Calculated properties

When Fe₇Co₂₄Ge (Pm3̄m) is calculated with DFT (r2SCAN), the crystallographic density Dx is 8.78 g/cm^3, the E_hull (compound itself excluded from the hull) is 105 meV/atom, the cohesive energy (E_coh) is 4.69 eV/atom and the Fermi-level density of states is 0.49 per eV per atom.